Simulation summary

ScNi2B2 (space group C2/c) | r2SCAN | electron-phonon mass enhancement parameter λ 0.856 | mean free path l_e of conduction electrons at 300 K 1.915 nm
tetragonal AlB4N5 (space group I-4) | rev-vdW-DF2 | calculated energy gap 4.05 eV
tetragonal K2AgOI (space group P4/mmm) | HSE06 | theoretical density 4.036 g/cc | average distance from each atom to its closest neighbor 2.679 Å | lattice parameter a 5.699 Å | unit-cell edge length c 4.167 Å | average Ag-site bond length (2 nearest neighbors) 2.084 Å
trigonal SrCoO6Br (space group P312), on the lattice of SrCoO6I | LDA+U (remark: without LO-TO splitting) | highest Γ-point phonon frequency 682 cm^-1